Simulation summary

- HfTi3CN3 (Pm-3m): r2SCAN D(EF) with spin-orbit interaction 0.36 per eV per atom, cohesive energy with SOC 6.95 eV atom⁻¹
- monoclinic intermetallic Ir3Cu (C2/m): r2SCAN D(EF) with spin-orbit interaction 0.73 per eV per atom, cohesive energy with SOC 5.72 eV atom⁻¹
- Ti4IrN2 (Cmcm): r2SCAN D(EF) with spin-orbit interaction 0.40 per eV per atom, cohesive energy with SOC 6.39 eV atom⁻¹
- tetragonal Sr2Cu4AgSb3 (strontium copper silver antimonide) (P-4m2): r2SCAN D(EF) with spin-orbit interaction 0.26 per eV per atom
- tetragonal intermetallic LaIrAl3 (I4mm): r2SCAN D(EF) with spin-orbit interaction 0.56 per eV per atom, cohesive energy with SOC 4.95 eV atom⁻¹
- rhombohedral intermetallic LaTa2Co9 (R-3m): r2SCAN D(EF) with spin-orbit interaction 0.95 per eV per atom, cohesive energy with SOC 5.02 eV atom⁻¹
- Pt2Te3Se (C2/m): r2SCAN+rVV10 D(EF) with spin-orbit interaction 0.37 per eV per atom
- Sc4IrGa3 (Pmm2): r2SCAN D(EF) with spin-orbit interaction 0.63 per eV per atom
- cubic intermetallic TiIrCuGa (F-43m): r2SCAN D(EF) with spin-orbit interaction 0.82 per eV per atom
- Ta2Ru5As (Pbam): r2SCAN D(EF) with spin-orbit interaction 0.35 per eV per atom
- tetragonal Hf4N3 (hafnium nitride) (I4/mmm): r2SCAN D(EF) with spin-orbit interaction 0.40 per eV per atom, cohesive energy with SOC 7.11 eV atom⁻¹
- La2Au6Si3 (P-62m): r2SCAN D(EF) with spin-orbit interaction 0.41 per eV per atom
- tetragonal intermetallic Pt9Zn2In (P4/mmm): r2SCAN D(EF) with spin-orbit interaction 0.88 per eV per atom
- tetragonal intermetallic NiRhSn4 (P4/mmm): r2SCAN D(EF) with spin-orbit interaction 0.37 per eV per atom
- trigonal intermetallic Hf2Ni3CuAl2 (P3m1): r2SCAN D(EF) with spin-orbit interaction 0.29 per eV per atom, cohesive energy with SOC 5.20 eV atom⁻¹
- hexagonal intermetallic LaNi2Pt3 (P6/mmm): r2SCAN D(EF) with spin-orbit interaction 0.76 per eV per atom, cohesive energy with SOC 5.44 eV atom⁻¹
- tetragonal ZrPt9Sb2 (zirconium platinum antimonide) (P4/mmm): r2SCAN D(EF) with spin-orbit interaction 0.55 per eV per atom
- Pd8Sn2Te (I4/mmm): r2SCAN D(EF) with spin-orbit interaction 0.40 per eV per atom
- Ca2PdPtGe4 (Amm2): r2SCAN D(EF) with spin-orbit interaction 0.29 per eV per atom
- tetragonal AcRhPO (P4/nmm): r2SCAN D(EF) with spin-orbit interaction 0.30 per eV per atom
- monoclinic KZnSnTe3 (potassium zinc tin telluride) (P21/m): r2SCAN+rVV10 D(EF) with spin-orbit interaction 0.32 per eV per atom
- tetragonal intermetallic Y5Pd2Bi (I4/mcm): r2SCAN D(EF) with spin-orbit interaction 0.71 per eV per atom
- tetragonal CaIr4B4 (calcium iridium boride) (P42/nmc): r2SCAN D(EF) with spin-orbit interaction 0.36 per eV per atom, cohesive energy with SOC 6.26 eV atom⁻¹
- orthorhombic intermetallic NbV2W3Mo6 (Cmmm): r2SCAN D(EF) with spin-orbit interaction 0.42 per eV per atom
- monoclinic SrAuSbSe3 (P21/m): r2SCAN+rVV10 D(EF) with spin-orbit interaction 0.07 per eV per atom
- monoclinic intermetallic Hf3Zr2Co2 (C2/m): r2SCAN D(EF) with spin-orbit interaction 0.86 per eV per atom, cohesive energy with SOC 5.69 eV atom⁻¹
- Y2Pt6Ge (P-3m1): r2SCAN D(EF) with spin-orbit interaction 0.34 per eV per atom
- monoclinic intermetallic NiAuBi4 (C2/c): r2SCAN+rVV10 D(EF) with spin-orbit interaction 0.57 per eV per atom
- rhombohedral intermetallic Hf3Co4Zn (R-3m): r2SCAN D(EF) with spin-orbit interaction 0.32 per eV per atom, cohesive energy with SOC 5.09 eV atom⁻¹
- rhombohedral ordered HgTe0.5Se0.5 (R3m): r2SCAN+rVV10 D(EF) with spin-orbit interaction 0.01 per eV per atom
- Mg8Sn4Bi (Pm-3m): r2SCAN D(EF) with spin-orbit interaction 0.23 per eV per atom
- Ti4InBiN2 (P-6m2): r2SCAN D(EF) with spin-orbit interaction 0.63 per eV per atom